With r²SCAN, we obtain for K6Fe2O5 (space group Cm, #8) (+0.8% axial strain in the [001] direction) a largest spin moment on one atom of 3.451 μB, an energy relative to the unstrained cell of 0.107 meV/atom and a uniaxial stress, positive in tension of 0.238 GPa. Calculations on BaFe2N4O14 (space group C2/c, #15) with HLE17 (remark: doubtful) yield a largest spin moment on one atom of 3.623 μB. With r²SCAN, we obtain for RbVBr3 (space group P63/mmc) (+0.75% uniaxial strain along [1-100]) a largest spin moment on one atom of 2.659 μB, an energy relative to the unstrained cell of 0.123 meV/atom and a uniaxial stress, positive in tension of 0.199 GPa. In experiments on unstrained RbVBr3 (P63/mmc), the ordered moment is 1.53 μB (for V, neutron diffraction). Calculations on LiFeO2 (space group I4_1/amd, #141) (90° spin spiral) with HSE06 yield a largest spin moment on one atom of 4.225 μB. In the lab, LiFeO2 (tetragonal, I41/amd) shows an ordered moment of 4.5 μB (for Fe, 77 K). With LDA+U, we obtain for Cs2FeBrF6 (space group I4/mmm) a largest spin moment on one atom of 4.151 μB. With PBEsol, we obtain for Ca2MnO3 (space group Immm, #71) (uniaxial strain ∥ [010]: +3.6%, transverse dimensions constant) a largest spin moment on one atom of 4.105 μB, an energy relative to the unstrained cell of 9.591 meV/atom and a uniaxial stress, positive in tension of 6.418 GPa. With HSE06, we obtain for CrAs3Se6S2 (space group C2/m, #12) a largest spin moment on one atom of 2.907 μB. With vdW-DF-cx, we obtain for TiVPtS6 (space group Cm, #8) a largest spin moment on one atom of 1.027 μB. With PBEsol, we obtain for Ba2VO3H (space group Immm) (at 3 GPa) (remark: doubtful: it relaxed to a cell whose proportions differ from the given one's by over 8%) a largest spin moment on one atom of 1.243 μB. Calculations on Ba2NiF6 (space group I4/mmm, #139) with AM05+U yield a largest spin moment on one atom of 1.864 μB. Measurements on it find an ordered moment of 1.9 μB (tetragonal, for Ni, 4.2 K). Calculations on CaMnO3 (space group Cmcm, #63) with vdW-DF2 yield a largest spin moment on one atom of 2.502 μB, a magnetocrystalline anisotropy (positive for an easy axis) of -0.004 meV/atom, a magnetocrystalline anisotropy per volume (positive for an easy axis) of -0.039 MJ/m³ and an orbital moment of the most magnetic element of -0.022 μB. When CaMnO3 (perovskite, Pnma) is measured, the ordered moment is 2.6 μB (for Mn, neutron diffraction). With HSE12, we obtain for NiNb2O6 (space group P4_2/mnm, #136) a largest spin moment on one atom of 1.779 μB. With rVV10, we obtain for C2H8CoN2O4Te2 (space group P2_1/c, #14) (under 8 GPa) a largest spin moment on one atom of 0.877 μB. With BEEF-vdW, we obtain for CuWO3F2 (space group P2_1/m, #11) (under 16 GPa) a largest spin moment on one atom of 0.683 μB. With rev-vdW-DF2, we obtain for RhSeSO8 (space group Cm, #8) (under 2 GPa) a largest spin moment on one atom of 0.526 μB. Calculations on SrOsFeO6 (space group P-31m) with HSE06 (remark: not the ground state) yield a largest spin moment on one atom of 2.767 μB. With PBEsol, we obtain for Mn5Co6Si (space group Immm) (+4.5% biaxial strain in the (001) plane, other dimensions held) a largest spin moment on one atom of 2.841 μB and a mean in-plane stress, positive in tension of 19.36 GPa. With SCAN, we obtain for BiFeO3 (space group P4mm, #99) (-1.5% axial strain in the [100] direction) a largest spin moment on one atom of 3.941 μB. In the lab, unstrained BiFeO3 (R3c) shows an ordered moment of 3.8 μB (for Fe, approximate). Calculations on MgV5O12 (space group C2, #5) with r2SCAN+D3(BJ)-ATM yield a largest spin moment on one atom of 1.735 μB. Calculations on Mn4TaNbO9 (space group P3c1, #158) (fixed Mg4TaNbO9 cell) with PBEsol yield a largest spin moment on one atom of 4.371 μB. Calculations on LaCuF6 (space group R-3, #148) with HSE06 yield a largest spin moment on one atom of 1.237 μB. With LDA, we obtain for HfVPtS6 (space group Cm, #8) a largest spin moment on one atom of 0.953 μB. Calculations on CrInTe4 (space group P2/m, #10) (-1.5% axial strain in the [010] direction) with M06-SX yield a largest spin moment on one atom of 3.348 μB. Calculations on rutile VO2 (moments aligned in the same direction) with r²SCAN yield a largest spin moment on one atom of 1.118 μB. Calculations on cubic perovskite RbNiF3 with LAK yield a largest spin moment on one atom of 1.736 μB. Calculations on C10H22MnN4O16P4 (space group P-1, #2) (under 5 GPa) with rev-vdW-DF2+U yield a largest spin moment on one atom of 4.650 μB. Calculations on CsCrTeO6 (space group P312, #149) (under 5 GPa) with mTASK yield a largest spin moment on one atom of 1.457 μB. With HSE06+D3(BJ), we obtain for V4S5Se2Te (space group P3m1, #156) a largest spin moment on one atom of 1.272 μB. With LDA, we obtain for C4H10Br2CuN10 (space group P-1, #2) (under 2 GPa) a largest spin moment on one atom of 0.472 μB. With HSE06, we obtain for EuFCl (space group P4/nmm, #129) (uniaxial strain ∥ [001]: +2%, transverse dimensions constant) a largest spin moment on one atom of 6.727 μB. Calculations on Al2IrCrO8 (space group Cmmm, #65) with HSE06 yield a largest spin moment on one atom of 2.041 μB. With r²SCAN, we obtain for monoclinic Gd2O3 a largest spin moment on one atom of 6.754 μB.